- SnGeTeS (space group R3m), (10-17) surface: r²SCAN+rVV10 surface formation energy 0.34 J/m2
- Na13Ta3W2Se20 (space group Cc), (20-3) surface: r²SCAN+rVV10 (remark: may be polar) surface formation energy 0.34 J/m2
- CdBeS2(100) slab (space group Pna21, #33): r²SCAN+rVV10 surface formation energy 0.62 J/m2
- Cs2Ga2TeSe3(1-10) slab (space group P1, #1): DFT-r2SCAN surface formation energy 0.09 J/m2
- Sc2Mo3O12(201) slab (space group P-421m, #113): DFT-r2SCAN surface formation energy 0.37 J/m2
- Pd8Cu7In3(221) slab (space group Cmmm, #65): r²SCAN+rVV10 surface formation energy 1.78 J/m2
- Zr2Be17(10-11) slab (space group R-3m, #166): r²SCAN+rVV10 surface formation energy 2.88 J/m2
- Mg(BF4)F(110) slab (space group C2/c, #15): r²SCAN+rVV10 surface formation energy 0.39 J/m2
- MgPdWO6 (space group P312), (0001) surface: DFT-r2SCAN (remark: may be polar) surface formation energy 1.45 J/m2
- FeCoSb(111) slab (space group F-43m, #216): DFT-r2SCAN surface formation energy 1.47 J/m2
- Sn7Nb12O44(100) slab (space group P-1, #2): DFT-r2SCAN surface formation energy 1.10 J/m2
- LaNi3Ge3 (space group P4/nmm), (105) surface, no spin: DFT-r2SCAN surface formation energy 1.01 J/m2
- ZnBe3Te4(110) slab (space group Pmn21, #31): r²SCAN+rVV10 surface formation energy 0.50 J/m2
- Ge28Sb3 (space group R3m), (10-11) surface: r²SCAN+rVV10 surface formation energy 1.08 J/m2
- Sc2V2O7 (space group Fd-3m), (211) surface: DFT-r2SCAN (remark: perhaps lowered by a distortion) surface formation energy 1.13 J/m2
- ScSbO3 (space group R3m), (10-11) surface: DFT-r2SCAN (remark: may be polar) surface formation energy 1.42 J/m2
- La7Pt20B8 (space group I4/mmm), (001) surface: DFT-r2SCAN surface formation energy 1.28 J/m2
- Ir2Ga2Sn(113) slab (space group P-4c2, #116): DFT-r2SCAN surface formation energy 1.45 J/m2
- SrCaBe2O4(110) slab (space group I-4, #82): r²SCAN+rVV10 surface formation energy 0.65 J/m2
- LiAl3(114) slab (space group I4/mmm, #139): DFT-r2SCAN surface formation energy 0.86 J/m2
- VO2F(010) slab (space group P21/c, #14): r²SCAN+rVV10 surface formation energy 0.40 J/m2
- ZrGe8Si3Se24 (space group P1), (100) surface: r²SCAN+rVV10 (remark: perhaps lowered by a distortion) surface formation energy 0.57 J/m2
- Mg2TlSn2As5 (space group C2), (110) surface: DFT-r2SCAN (remark: may be polar) surface formation energy 0.62 J/m2
- Zr19N20(01-12) slab (space group R3m, #160): DFT-r2SCAN surface formation energy 2.26 J/m2